Computed values

Formula; Theory; Cn,rad [10⁻¹³ cm³/s]
Al4Ga31In1N36 with the Mg–P pair defect; HSE06 momentum matrix elements and transition energies; 0.764
C in GaN; HSE06 momentum matrix elements and transition energies; 0.627
Al30In6N36 with the Na–S pair defect; HSE06 momentum matrix elements and transition energies; 0.147
Al12Ga24N36:Cd; HSE06 momentum matrix elements and transition energies; 0.771
Ga30In6N36 with the Hg–O pair defect; HSE06 momentum matrix elements and transition energies; 3.12
Al18Ga12In6N36:Hg; HSE06 momentum matrix elements and transition energies; 0.425